Calculated properties

| Formula | Space group | Case | Method | Remark | Result |
|---|---|---|---|---|---|
| KBaBiWO<sub>6</sub> | F-43m | - | HSE06 | - | calculated direct band gap 3.045 eV |
| LaTeF | P6<sub>3</sub>/mmc | - | PBEsol | - | V/N 23.4 Å3/atom |
| GaSb<sub>3</sub>SeTe<sub>5</sub> | Pm | - | r²SCAN+rVV10 | without LO-TO splitting | highest optical phonon frequency at Γ 187 1/cm |
| Li<sub>2</sub>InGaSe<sub>4</sub> | I-4 | uniaxial strain ∥ [001]: +2% | PBEsol | - | ΔE vs. the undeformed cell 0.740 meV atom⁻¹; applied uniaxial stress (σ > 0 for tension) 0.504 GPa |
| MgHgCd2Te4 | Cm | - | HSE06 | - | V/N 35.0 Å3/atom |
| ZrSe | P4/nmm | on the lattice of ZrS | r2SCAN | - | mean density of states in a window of roughly ±0.2 eV centred on E<sub>F</sub> 0.642 states/eV per atom; mean Fermi velocity ⟨v<sub>F</sub>⟩ 4.108 10⁵ m/s |
| BaMg<sub>2</sub>PtAu | I4mm | - | HSE06 | - | mean density of states in a window of roughly ±0.2 eV centred on E<sub>F</sub> 0.364 states/eV per atom |
| NbMnGa | I4mm | - | r2SCAN | doubtful: it relaxed to a cell whose proportions differ from the given one's by over 8%; without LO-TO splitting | highest optical phonon frequency at Γ 227 1/cm |
| Ba<sub>2</sub>CuN<sub>2</sub> | I4/mmm | - | PBEsol | - | E<sub>form</sub> -0.41 eV/atom |
| NaAgGa<sub>2</sub>Te<sub>4</sub> | I-4 | - | PBEsol | doubtful | average ε<sub>∞</sub> 9.369; long-wavelength refractive index n<sub>∞</sub> averaged over polarisation directions 3.061 |
| 2H-TaSe2 | P63/mmc | +0.8% uniaxial strain along [1-100] | rev-vdW-DF2 | - | mean density of states in a window of roughly ±0.2 eV centred on E<sub>F</sub> 0.837 states/eV per atom; ΔE vs. the undeformed cell 0.595 meV atom⁻¹; applied uniaxial stress (σ > 0 for tension) 1.074 GPa |
| BaCaAuGa | R3m | - | r2SCAN | - | mean density of states in a window of roughly ±0.2 eV centred on E<sub>F</sub> 0.624 states/eV per atom; Drude plasma energy ħω_p averaged over directions 3.070 eV; Drude ħω_p (ab-plane component) 3.233 eV; c-axis Drude plasma frequency 2.716 eV; direction-averaged ρλ 27.04 10⁻¹⁶ Ω m²; ρλ figure of merit for basal-plane transport 24.45 10⁻¹⁶ Ω m² |
| CdYAuGa | F-43m | - | PET-OMat-S (machine-learned potential) | - | minimum optical phonon frequency ω<sub>min</sub> at the Γ point (imaginary modes negative) 80.90 1/cm |
| TaCu<sub>2</sub>Ga<sub>3</sub> | P4/mmm | - | PET-OMat-S (machine-learned potential) | doubtful: the cell is unstable against strain in DFT | C11 198.6 GPa; C12 66.31 GPa; C13 87.63 GPa; C33 131.4 GPa; C44 -15.90 GPa |
| Zr<sub>3</sub>S<sub>3</sub>SeTe<sub>2</sub> | Cm | +1.5% isotropic strain within the (001) plane | HSE06+D3(BJ) | - | calculated direct band gap 1.042 eV |
| α-Bi<sub>2</sub>SeO<sub>5</sub> | - | - | LDA | - | calculated direct band gap 2.852 eV |
| perovskite gadolinium scandium oxide | - | uniaxial strain ∥ [100]: +1% | PBEsol | - | highest spin magnetic moment among all atomic sites 6.850 μ_B; ΔE vs. the undeformed cell 0.903 meV atom⁻¹; applied uniaxial stress (σ > 0 for tension) 2.359 GPa |
| WNb2CN2 | Amm2 | - | PET-OMat-S (machine-learned potential) | - | minimum optical phonon frequency ω<sub>min</sub> at the Γ point (imaginary modes negative) 154.1 1/cm |
| Sb<sub>4</sub>SSe<sub>3</sub>Te<sub>2</sub> | R3m | - | EV93 | - | hole conductivity effective mass (directional harmonic mean) 0.537 m₀ |
| PtIn2 | Fm-3m | +3% shear strain between [110] and [001] | HSE06 | - | minimum optical phonon frequency ω<sub>min</sub> at the Γ point (imaginary modes negative) 130.8 1/cm |
| YSc2AlN4 | R3m | - | EV93 | - | electron effective mass 0.29 m₀ |
| rubidium dibromoiodate | P6<sub>3</sub>/mmc | - | BEEF-vdW | doubtful: it relaxed to a cell whose proportions differ from the given one's by over 8% | V/N 56.1 Å3/atom |
| MoTa5CN5 | P3m1 | - | rev-vdW-DF2 | - | calculated bandgap energy 0.00 eV |
| Cu<sub>2</sub>InAlSe<sub>4</sub> | I-42m | - | PET-OMat-S (machine-learned potential) | - | V/N 23.7 Å3/atom |